First-principles data

Formula, Symmetry, Theory, Energy of formation [eV/atom]
intermetallic WMoPt₂, No. 47, LAK, -0.18